Simulation summary

## Cd5Sn3Se8 (R-3m), neutral Cd vacancy (site 2 of 3), 32-atom cell, from the pure elements
MACE-MPA-0 (machine-learned potential) results
formation energy: 0.83 eV

## MgSc2Pd3 (P4/mmm, tetragonal)
vdW-DF2 results
average volume per atom: 18.7 Å³ per atom